Calculated properties

* zinc-blende InP, C_P–V_P center, charge +2, atom: P with 4 In at 2.49 to 2.61 Å, 4.2 Å from the defect: r²SCAN Bader charge of P (ground state) -0.81 e, change in the Bader charge of P (from the perfect crystal) 0.01 e
* a-InGaZnO (In:Ga:Zn = 1:4:1), O atom (neighbours Ga at 1.87 Å (which has 4 O), Ga at 1.92 Å (4 O), Ga at 2.12 Å (5 O); 3.95 Å from the defect) at an O vacancy (charge +2; the missing O was bonded to 1 In and 2 Ga; nearest metals Ga at 2.4 Å, In at 2.5 Å, Ga at 2.9 Å, Ga at 2.9 Å and Ga at 3.3 Å), 1 eV smearing, energy calibration from the experimental ZnO peak position: r2SCAN with half a core hole (remark: not checked against measurements; a learned potential made the glass) peak cross-section of the O K-edge absorption (1st of 3 peaks) 1.13 Mb, peak cross-section of the O K-edge absorption (2nd of 3 peaks) 0.88 Mb, peak cross-section of the O K-edge absorption (3rd of 3 peaks) 0.93 Mb
* 4H-SiC (P63mc), Ti on Si's site next to interstitial N, in its lowest form at each charge: HSE06 (remark: a charge isn't stable at this strain; not checked against measurements) transition level above the valence band top at -2% biaxial strain in the (001) plane (0/-1) 0.816 eV
* Cu (Fm-3m), substitutional Mg-Mg pair on Cu sites, 108 atoms in the defect-free supercell: r²SCAN (remark: this method missed its lab check on indium's pairs in Cu and Ag) binding energy (of the most stable configuration found, positive if they attract) 0.038 eV
* SiO2 on Si0.75Ge0.25(001) strained to Si, Si dangling bond (backed by two Si and one Ge, a model of the Pb1 centre) with added S near the interface, 1.0 Å into the Si0.75Ge0.25 from interface 1: TASK (remark: one site in one model; one charge is only metastable; a lower structure may be missing; the passivant also bonds to other atoms; its rebonding leaves an atom further out short of a bond; its depth differs with its charge; the same calculation in HSE06 missed its lab check) transition level above valence band of Si0.75Ge0.25 (+1/0) -0.24 eV
* H_i near the Si3N4/Al0.25Ga0.75N interfaces (polar faces of Al0.25Ga0.75N), 2.0 Å into the amorphous Si3N4 from interface 2, the N face, (000-1), of Al0.25Ga0.75N against Si3N4, bonded to 1 N at charge +1, bonded to 1 N at charge -1: HISS (remark: one site in one model; includes a wider rearrangement of the stack; the defect moves or rebonds away from this site; the H stays a proton, with its electrons on the stack's own atoms; not converged with the cell's size; the same calculation in HSE06 missed its lab check) effective correlation energy U (charge 0) -2.57 eV
* the reaction (CH3)2NNH2* → N(CH3)2* + NH2* on Mo(110) precovered with 4.5 N(CH3)2 per nm², 1.12 nm² cell: harmonic transition-state theory on optB88-vdW//rev-vdW-DF2 (remark: the same calculation in rev-vdW-DF2 missed its lab check on clean surfaces' barriers; the layer rearranges into a higher form than its reference, and a lower one may exist; any barrier to entering the layer is left out; only an estimate, as no saddle converged; may be too fast, as any rise to the separated fragments isn't counted) log10 of the reaction probability per collision from the gas (300 °C, if the layer doesn't block it) -2.7
* gaseous HfCl3(O2CH), name: trichloro(formato)hafnium: G0W0@ωB97X-D3(BJ)//ωB97X-D3(BJ) (remark: not checked against measurements) binding energy of occupied level 13 (counted from the highest, with levels of like energy grouped) 21.8 eV, binding energy of occupied level 14 (counted from the highest, with levels of like energy grouped) 24.7 eV, binding energy of occupied level 15 (counted from the highest, with levels of like energy grouped) 32.0 eV, binding energy of occupied level 16 (counted from the highest, with levels of like energy grouped) 35.1 eV
* wet-chemical oxidation by H2SO5 of the Si-C bond of SiF3-CH2SiH3, a molecular cluster representing SiC or SiCO, in water, 3 additional explicit water molecules, 1 M preassociated etchant, stepwise oxidation: PBE0-D3(BJ)/SMD//B3LYP-D4 (remark: this method missed its lab check) Gibbs energy of the reactant complex relative to the separated reactants (25 °C) 27.3 kJ/mol, Gibbs energy of the intermediate relative to the separated reactants (adduct, 25 °C) 66.2 kJ/mol, Gibbs energy of the second transition state relative to the separated reactants (C-O forms, Si-C breaks, O-O breaks and H transfer, 25 °C) 125.6 kJ/mol, Gibbs energy of the product complex relative to the separated reactants (25 °C) -275.1 kJ/mol
* clean Co(0001) surface, O atom (in CO; bonded to C) of reacted COS (split into CO (on Co) and S (on Co)), adsorbed at a surface density of 1.19 × 10¹⁴ per cm²: r2SCAN ΔSCF on r2SCAN+rVV10 geometries (remark: its lab check passed, but had no case like this; other products may be lower) core-level O 1s binding energy (from the Fermi level, calibrated to one measured line) 530.76 eV
* α-Al2O3 (R-3c), Mo on Al's site, net spin 2 μB at charge -1 and 1 μB at charge -2: HISS mass-weighted displacement ΔQ between the charge states (-1/-2) 1.43 amu^½ Å, largest displacement of an atom between the charge states (-1/-2) 0.12 Å
* clean Pt(111) surface, surface Pt atom (bonded to H and 9 Pt; 0.1 Å above the adsorbate-free surface's top heavy atom; one of 3 alike) beside the adsorbed product of the step NH3 → NH2* + H* (NH3 dissociates at a bond to H), adsorbed at a surface density of 0.94 × 10¹⁴ per cm²: r2SCAN on r2SCAN+rVV10 geometries (remark: the program warned about the relaxation's electronic state; the product may have lower forms) Bader charge of Pt (ground state) -0.03 e, Bader charge of Pt (with the core hole, counting its charge) 0.03 e
* O-vacancy defect in a-In-W-Zn-O of metal composition In:W:Zn = 3:1:2 (atomic): HSE06 (remark: a learned potential made the glass; not checked against measurements; the RPA puts such levels lower in energy; single trapped electrons weren't searched, and may be lower in hybrids; at some sites another trap is over 1 eV lower) standard deviation over sites of the transition level (+2/0, with both charges kept at one site) 0.34 eV
* a-Ga-Zn-O (cation ratio Ga:Zn = 1:5), Ga atom (neighbours O at 1.82, 1.83, 1.90 and 1.92 Å; nearest metal Zn at 2.81 Å), defect-free, melt-quenched sample 5: r2SCAN ΔSCF (remark: not checked against measurements; a learned potential made the glass) core-level Ga 2p binding-energy shift (relative to its element's mean in the defect-free film) 0.16 eV
* amorphous SiO2 with F (rearranged, 4.1 HF adsorbed per nm²), simulation cell with a 1.45 nm² cross-section parallel to the surface: HSE06//r2SCAN+rVV10 (remark: a rebuilt layer, which a real surface needn't reach; one patch of a glass that a learned potential made) lowest unoccupied level of the slab's upper half (relative to vacuum) -2.27 eV
* the reactant complex of the gas-phase protolysis In(NH2)F2 + NH3 → In(NH2)2F + HF, singlet: ωB97X-D3(BJ) entropy at 298 K and 1 bar relative to the separated reactants -136.7 J/(mol K), total Hirshfeld charge on the first reactant's atoms -0.29 e
* FE Hf0.5Zr0.5O2(111) (Pca2_1) between (111)-oriented platinum plates with no voltage across them, 6 cation planes thick, ordered alloy, fcc Pt strained to fit the film, abrupt single-domain model, polarization counted from cubic fluorite, with 1/2 O removed for each outermost cation at its top interface, polarized away from the top interface: PBEsol with a finer k-mesh on r2SCAN+rVV10 geometries (remark: the same calculation in HSE06 missed its lab check) electron barrier (interface that the polarization points away from) 1.85 eV, electron barrier (interface that the polarization points toward) 2.06 eV, hole barrier (interface that the polarization points away from) 2.18 eV, hole barrier (interface that the polarization points toward) 1.97 eV
* a-In-Zn-O (cation ratio In:Zn = 2:1), In atom (bonded to 6 O at 2.08 to 2.34 Å), defect-free, melt-quenched sample 5: HSE06 on r2SCAN geometries (remark: such values missed their lab check, which had only other elements; a learned potential made the glass) quadrupole coupling C_Q of ¹¹⁵In 271 MHz
* the aqueous equilibrium [Pt(NH3)(OH)4(H2O)] + NH3 ⇌ [Pt(NH3)2(OH)4] + H2O: PBE0-D3(BJ)/SMD//B3LYP-D4 with no outer waters (remark: not checked against measurements, and ωB97M-V/SMD's mean absolute error on binding constants is 9.3 log units) log10 of the equilibrium constant at 25 °C 13.6
* vapor-phase conversion of RhF6 and SiCl4 into RhClF5 and SiCl3F by exchange of ligands: ωB97X-D3(BJ) Rh-Cl distance (new bond in the first product) 2.37 Å, Rh-Cl Mayer bond order (new bond in the first product) 0.64, Hirshfeld charge on the Rh in the first product 0.86 e, Si-F distance (new bond in the second product) 1.58 Å, Si-F Mayer bond order (new bond in the second product) 1.18, Hirshfeld charge on the Si in the second product 0.42 e
* gaseous H2S2, name: disulfane: binary-encounter-Bethe (BEB) theory on G0W0 levels//ωB97X-D3(BJ) (remark: not checked against measurements) total electron-impact ionization cross section at 100 eV 7.89 Å², total electron-impact ionization cross section at 200 eV 5.86 Å², total electron-impact ionization cross section at 500 eV 3.26 Å², total electron-impact ionization cross section at 1000 eV 1.93 Å²
* beta-Ga2O3, P_O defect, 3-fold Ga-coordinated O site, mean distance 1.91 Å, total magnetic moment 0 μB for q = +1 and 1 μB for q = 0, metastable configuration for q = +1: r²SCAN (remark: a lower electronic state was found; one charge is never the lowest (negative U); one vibration describes it poorly; such values missed their lab check) Huang Rhys factor (charge +1, from the geometry of charge 0) 34, effective phonon energy (charge +1, along the +1/0 configuration coordinate) 54 meV, effective phonon energy (charge 0, along the +1/0 configuration coordinate) 42 meV
* Al(acac)I2 adsorbate on Al-terminated Ni2Al3(10-11), acac: acetylacetonate: detailed balance with unit sticking on rev-vdW-DF2 (remark: this method missed its lab check on binding energies; some starts fell apart, so it may be short-lived) log10 of the desorption rate constant in s⁻¹ (200 °C) -10.6, log10 of the desorption rate constant in s⁻¹ (300 °C) -5.3, log10 of the desorption rate constant in s⁻¹ (400 °C) -1.6
* germanium dangling bond with three oxygen neighbors close to the interface of nitrided GeO2 with Ge(001), 5.1 Å into the amorphous GeO2 from interface 1, total charge 0, reaction: Ge• + HCl → Ge-Cl + H: LC-ωPBE (remark: one path at one site in one model; not checked against measurements) reaction energy from separated reactants to separated products 0.67 eV
* a-Ga-Zn-O (cation ratio Ga:Zn = 2:1), O atom (bonded to 2 Ga and 2 Zn; to 2 Ga and 1 Zn without the defect; 3.61 Å from the defect) at interstitial H (charge -1; as H on metal; nearest metals Zn at 1.7 Å, Ga at 1.7 Å, Ga at 3.2 Å, Ga at 3.3 Å and Ga at 3.4 Å): LAK on r2SCAN geometries (remark: such values missed their lab check; a learned potential made the glass; usually not the lowest form at this charge; includes a lasting rearrangement of the glass) quadrupole coupling C_Q of ¹⁷O 3.72 MHz
* first transition state in the aqueous cleavage of the Si-Si bond of SiH3-SiH3 (a cluster model of silicon) by HF, 2 further explicit waters, etchant at 1 mol/L, associative path; at this point: Si-F forms and 2 H transfers: ωB97M-V/SMD//B3LYP-D4 Si-Si Wiberg bond order (bond to the leaving group) 0.81, intrinsic atomic orbital charge on the central Si 0.70 e, intrinsic atomic orbital charge on the leaving Si 0.19 e, Si-F Wiberg bond order (forming bond) 0.34
* a-InGaZnO (In:Ga:Zn = 2:1:3), In atom (bonded to 5 O; to 4 O without the defect; 3.38 Å from the defect) at an O vacancy holding two H (charge 0; as two H on metals; the missing O was bonded to 3 In and 1 Zn; nearest metals In at 2.0 Å, In at 2.1 Å, Zn at 2.5 Å, In at 2.6 Å and Zn at 3.2 Å): r²SCAN (remark: such values missed their lab check, which had only other elements; a learned potential made the glass) quadrupole coupling C_Q of ¹¹⁵In -201 MHz, field-gradient asymmetry η 0.83
* bare m-HfO2(-111) surface, C atom (in C3H9OSi; bonded to 3 H and Si; C-Si 1.86 Å; one of 2 alike) of reacted SiMe3(OH) (split into C3H9OSi (on Hf) and H (on O)), adsorbed at a surface density of 0.76 × 10¹⁴ per cm²: r2SCAN ΔSCF on r2SCAN+rVV10 geometries (remark: its lab check passed, but had no case like this; other products may be lower) core-level C 1s binding energy (from the vacuum level of the adsorbate-free surface, calibrated to one measured line) 288.92 eV
* VSi2 (P6_222), oxygen hopping between interstitial positions, in the (001) plane, along the fastest axis: r2SCAN+rVV10 + harmonic transition-state theory on rescaled r2SCAN geometries and vibrations (remark: not checked against measurements; a lower path may have been missed) log10 of the diffusivity in m²/s (100 °C) -12.7, log10 of the diffusivity in m²/s (400 °C) -10.3, log10 of the diffusivity in m²/s (800 °C) -9.1, activation energy of diffusion (Arrhenius slope at 400 °C) 0.41 eV, log10 of the diffusion prefactor D0 in m²/s (400 °C) -7.2
* reaction Ru(chd)(CO)3* → Ru(cyclo[CH2CHCHCHCHCH])(CO)3* + H* on Ru(10-15) precovered with 1.2 chd per nm², 1.69 nm² cell, chd: 1,3-cyclohexadiene: harmonic transition-state theory on rev-vdW-DF2 (remark: this method missed its lab check on clean surfaces' barriers; an adsorbed state may be short-lived; no saddle, as the path falls straight to the products; may be too fast, as any rise to the separated fragments isn't counted) log10 of the forward rate constant in s⁻¹ (200 °C) 13.0, log10 of the forward rate constant in s⁻¹ (300 °C) 13.1, log10 of the forward rate constant in s⁻¹ (400 °C) 13.1
* the reaction N2H4* → 2 NH2* on Ir(111) precovered with 1.9 (EtCp) per nm², 1.61 nm² cell: harmonic transition-state theory on rev-vdW-DF2 (remark: this method missed its lab check on clean surfaces' barriers) log10 of the forward rate constant in s⁻¹ (200 °C) 8.7, log10 of the forward rate constant in s⁻¹ (300 °C) 9.2, log10 of the forward rate constant in s⁻¹ (400 °C) 9.7, log10 of the backward rate constant in s⁻¹ (300 °C, per site at unit coverages) 1.6
* gas-phase dissociation MoCl2(NMe2)⁺ → MoCl2 + NMe2⁺ (rearranged): ωB97M-V//ωB97X-D3(BJ) (remark: not checked against measurements) dissociation energy at 0 K 1.34 eV